Simulation summary

r2SCAN gives Rb3Ag [C2/m] a density ρ of 2.29 g cm⁻³, a ΔE vs. competing phases of 44 meV atom⁻¹, an energy of cohesion of 1.23 eV atom⁻¹ and a Fermi-level density of states of 0.62 per eV per atom.

r2SCAN gives Sr2Zr7O16 [P-1, #2] a density ρ of 5.63 g cm⁻³, a ΔE vs. competing phases of 58 meV atom⁻¹ and an energy of cohesion of 7.18 eV atom⁻¹.